With r2SCAN, we obtain for the basal 90° Shockley partial in SiC (P63mc) (4H polytype, Burgers vector 1/3⟨1-100⟩, line along ⟨11-20⟩, glide plane (0001), core structure: glide set, with the double-period reconstruction, dipole array with cores 19 Å apart) (remark: not checked against measurements) a shortest Si–C bond at the C dislocation core of 1.82 Å, a longest Si–C bond length in the C dislocation core of 2.00 Å, a d_min(C-C) at the C core of 1.68 Å and a largest C–C bond distance at the C core of 1.69 Å.